formula & space group & system & theory & result \\
\hline
ordered Hf0.25Ti0.75P & Pm-3m & with the lattice vectors of HfZr3P4 & r²SCAN+rVV10+SOC & D(E) averaged from about 0.2 eV below to about 0.2 eV above EF 0.724 states/eV per atom \\
Ga4NAs3 & Amm2 & - & DFT (PBEsol) & D(E) averaged from about 0.2 eV below to about 0.2 eV above EF 0.141 states/eV per atom \\
Y2CoGe & Amm2 & - & HSE06 hybrid DFT & D(E) averaged from about 0.2 eV below to about 0.2 eV above EF 0.533 states/eV per atom; Fermi velocity averaged over the Fermi surface 3.116 10⁵ m/s \\
Ge3Sn & R3m & - & LAK & D(E) averaged from about 0.2 eV below to about 0.2 eV above EF 0.020 states/eV per atom \\
Zr2CuZn & P4/mmm & - & TPSS & D(E) averaged from about 0.2 eV below to about 0.2 eV above EF 0.956 states/eV per atom; Fermi velocity averaged over the Fermi surface 2.518 10⁵ m/s \\
Ti4BN3 & Pm-3m & - & r2SCAN meta-GGA & D(E) averaged from about 0.2 eV below to about 0.2 eV above EF 0.343 states/eV per atom; G_VRH 186.2 GPa; Young's modulus E in the Hill approximation 452.4 GPa; single-crystal elastic constant C11 528.2 GPa; single-crystal elastic constant C12 132.6 GPa; single-crystal elastic constant C44 178.8 GPa \\
WOF3 & Cmcm & (100) plane strained biaxially by +0.8% & DFT-LDA & D(E) averaged from about 0.2 eV below to about 0.2 eV above EF 0.852 states/eV per atom \\
Ti2CP & P6_3/mmc & - & DFT (PBEsol) & D(E) averaged from about 0.2 eV below to about 0.2 eV above EF 0.608 states/eV per atom; G_VRH 104.3 GPa; Young's modulus E in the Hill approximation 266.3 GPa; single-crystal elastic constant C11 268.9 GPa; single-crystal elastic constant C12 144.8 GPa; single-crystal elastic constant C13 153.4 GPa \\
MgNi3S4 & P-43m & - & HSE06 hybrid DFT & D(E) averaged from about 0.2 eV below to about 0.2 eV above EF 0.536 states/eV per atom \\
Ta2Nb3 & Fmmm & - & rev-vdW-DF2 & D(E) averaged from about 0.2 eV below to about 0.2 eV above EF 1.484 states/eV per atom \\
FeCo2Pt & P4/mmm & - & r²SCAN+SOC & D(E) averaged from about 0.2 eV below to about 0.2 eV above EF 0.742 states/eV per atom; largest on-site spin moment 3.126 μB; maximum magnitude of the site-projected orbital moment 0.074 μB \\
LaAgSi & I4_1md & (001) plane strained biaxially by +2.4% & HSE06 hybrid DFT & D(E) averaged from about 0.2 eV below to about 0.2 eV above EF 0.566 states/eV per atom; strain-induced change in total energy 11.41 meV/atom; average in-plane stress (tensile positive) 2.786 GPa \\